Crystal	Symmetry	Method	Rigidity modulus [GPa]	Elastic modulus [GPa]	Poisson's coefficient ν	Mass density [g/cm³]	Bulk modulus under hydrostatic loading [GPa]	Universal anisotropy index (5G_V/GR + KV/KR − 6)	experiment
La2Pt6AlB	I4mm	DFT-r2SCAN	52.1	140	0.34	13.6	150	0.00	-
Ca3YAs3	P213	DFT-r2SCAN	34.6	85.8	0.24	4.13	54.6	0.28	-
DyZn	Pm-3m	DFT-r2SCAN	34.2	87.3	0.28	8.50	65.5	0.64	-
LaPd6Ge4	P-6m2	DFT-r2SCAN	41.9	115	0.37	9.60	146	0.02	-
LaFeTeO6	P-31c	r²SCAN+U	55.9	148	0.32	5.67	137	0.91	-
CaPdGa2	Cmcm	DFT-r2SCAN	29.6	77.6	0.31	6.26	62.0	1.1	-
GdNiAl4Ge2	R-3m	DFT-r2SCAN	64.4	157	0.22	5.24	93.5	0.18	-
Ca3Ag2Al7	R-3m	DFT-r2SCAN	46.7	114	0.23	3.60	69.3	0.04	-
VNi4Ir	C2/m	DFT-r2SCAN	106	277	0.31	11.6	246	1.2	-
NaAlI4	Pnma	r²SCAN+rVV10	5.3	13.7	0.29	3.90	10.7	0.61	-
SmPS	Pnma	DFT-r2SCAN	52.8	131	0.24	5.58	83.3	0.37	-
rhodium(III) bromide	C2/m	r²SCAN+rVV10	13.8	35.0	0.27	5.50	22.5	2.4	density = 5.56 g/cm³ (monoclinic)